First-principles data

r2SCAN+rVV10 run on hexagonal Al5La (P6/mmm, hexagonal) finished: elongation of the Wulff shape = 1.01, flatness of the equilibrium crystal habit = 1, dominant facet family's share of the equilibrium crystal shape (ECS) area = 25 %, area-averaged γ of the equilibrium crystal shape (ECS) = 1.10 J m⁻², 5 nm particle formation energy = -0.116 eV atom⁻¹, ECS sphericity = 0.97
DFT-r2SCAN run on YCo3Ni2 (P6/mmm) finished: elongation of the Wulff shape = 1.14, flatness of the equilibrium crystal habit = 1, dominant facet family's share of the equilibrium crystal shape (ECS) area = 32 %, area-averaged γ of the equilibrium crystal shape (ECS) = 2.06 J m⁻², 5 nm particle formation energy = 0.070 eV atom⁻¹, ECS sphericity = 0.97